Calculated properties

When monoclinic AuIr2Ca8 (#8) is calculated with r²SCAN, the N(EF) including spin-orbit coupling is 0.44 per eV per atom.